First-principles data

Calculations on a single Cu adatom on Ag-substituted Ta(110) (Ag in 1/4 of the top layer) with r²SCAN+rVV10 (remark: the added element's arrangement is assumed) yield a shortest interatomic distance to Ta at the equilibrium adsorption site (lowest in energy) of 2.57 Å, a Δz from the clean surface's topmost atom, at the most stable binding site of 1.81 Å, a Bader charge at the lowest-energy site of -0.45 e and a magnitude of the adatom's Hirshfeld magnetic moment (spin only) at the lowest-energy site of 0.00 μ_B.
Calculations on a single O adatom on bare θ-TaN(0001), ending in Ta with rev-vdW-DF2 yield a nearest-neighbor Ta distance at the saddle point of the minimum-barrier hop of 2.00 Å, an adatom height at the transition state of the easiest hop, relative to the clean surface's outermost atom of 1.30 Å, a QTAIM (Bader) charge at the saddle point of the lowest-barrier hop of -1.23 e and an absolute Hirshfeld spin moment of the adatom at the saddle point of the easiest hop of 0.00 μ_B.